## Y3ZnAlIn [I4/mmm, no. 139]
HSE06 hybrid DFT results
polycrystalline longitudinal sound velocity: 4.702 km/s
polycrystalline shear wave velocity: 2.768 km/s
ΘD (elastic): 315.3 K

## Ba3FeBi2O9 [P-3m1], at 1.5 GPa
OFR2 results
magnetic moment: 0.28 μB/atom

## Ca3Sn2Cu2As4 [P-3m1]
DFT (PBEsol) results
lowest zone-center optical phonon frequency (negative if imaginary): 33.78 cm^-1

## Mg3BN3 [P6_3/mmc, no. 194], +3% uniaxial strain along [1-100]
r2SCAN meta-GGA results
remark: without LO-TO splitting
ω_max(Γ): 1842 cm^-1

## SrZrV2O8 [P-3m1, no. 164]
HSE06 hybrid DFT results
calculated band gap: 4.65 eV

## ThSi2-type YSi2
HSE06 hybrid DFT results
density of states N(E) averaged over approximately EF ± 0.2 eV: 0.287 states/eV per atom

## ZrTiSi2 [P2_1/m, no. 11]
r²SCAN+SOC results
density of states N(E) averaged over approximately EF ± 0.2 eV: 0.271 states/eV per atom

## Hf2TiS3 [P-62c, no. 190]
HSE06 hybrid DFT results
calculated band gap: 0.00 eV